DFT results

| compound | symmetry | case | theory | surface energy per unit area [J m-2] |
|---|---|---|---|---|
| ordered Sn0.5Ge0.5Se0.5Te0.5(11-20) slab | #160 | 8.4 Å thin film | MACE-MPA-0 (machine-learned potential) | 0.22 |